rhombohedral TaBSe in R-3m, two-dimensional (2D) nanosheet, 1 layer by v2-sregTM (remark: doubtful) => work function φ 4.83 eV
cubic BaSrPdAg(110) slab in F-43m, 8.1 Å film by MS1 => work function φ 2.33 eV
B20 PdGa(001) slab, 7.3 Å film by r2SCAN => work function φ 4.53 eV
tetragonal Pt5Al(110) slab in P4/mmm, 9.8 Å film by HSE06 => work function φ 5.33 eV
NiTa2Se6, P_Se defect (site 2 of 3) in a sheet, 1 in 18 by r2SCAN+SOC (remark: doubtful) => work function φ 5.46 eV
orthorhombic titanium monosilicide(010) slab in Cmcm, 18.6 Å film by LDA => work function φ 3.76 eV
Y7Pd2S2, thin (010)-oriented layer, about 15 Å thick (on the ordered crystal's own axes), with Bi for the outermost Y by r2SCAN => work function φ 4.42 eV
trigonal Ta2W3Mo4(11-20) slab in P-3m1, 6.7 Å film by HSE06 => work function φ 4.78 eV
orthorhombic iron diantimonide(010) slab in Pnnm, 16.1 Å film by PBEsol (remark: doubtful) => work function φ 4.68 eV
orthorhombic indium(I) selenide(001) slab in Cmcm, 12.0 Å film by LDA => work function φ 4.40 eV
Ta6Zn7 in R-3m, (10-11) surface, 12.8 Å film by r2SCAN => work function φ 4.07 eV
orthorhombic CaPdAs2(001) slab in Cmcm, 6.9 Å film by MS-B86bl => work function φ 3.96 eV